a-SiO₂ capped with 2.1 trimethylsiloxy and 2.1 OH groups per nm², C atom (in C3H6O2; bonded to 2 O and C, and to C of the surface) of reacted EtCOOH (turned into C4H9O2 (with CH3 from the slab, on Si)), surface coverage 0.69 nm⁻²
functional: r2SCAN+rVV10
remark: one small patch, and a learned potential made the glass; the surface is metastable, as it has a lower form; other products may be lower
bond distance R(C–O): 1.42 angstrom
length of the C–C bond: 1.53 angstrom
length of the C–C bond to the surface: 1.52 angstrom
height z (z = 0 at the top heavy atom of the adsorbate-free surface): -0.1 angstrom

bare, unpassivated (101̄0) AlN, C atom (in C6O5W; bonded to O and W; one of 4 alike) of reacted W(CO)6 (split into C6O5W (on Al and N) and O (on Al)), surface coverage 1.08 nm⁻²
functional: r2SCAN+rVV10
remark: other products may be lower
bond distance R(C–O): 1.14 angstrom
bond distance R(C–W): 2.03 angstrom
height z (z = 0 at the top heavy atom of the adsorbate-free surface): 3.4 angstrom